hydrogen interstitial (H_i) in amorphous In-Sc oxide with In:Sc = 5:1, per-site values, averaged / HSE06 + transition-state theory with r²SCAN prefactors (remark: a learned potential made the glass; not checked against measurements; only 4 of 12 sites gave a value; in r2SCAN it would probably ionise first at most sites) / log10 of the rate in Hz at 100 °C for the lowest-barrier hop that takes H off a metal and into a hydroxyl, charge -1 0.2 / log10 of the rate in Hz at 250 °C for the lowest-barrier hop that takes H off a metal and into a hydroxyl, charge -1 3.9 / log10 of the rate in Hz at 400 °C for the lowest-barrier hop that takes H off a metal and into a hydroxyl, charge -1 6.0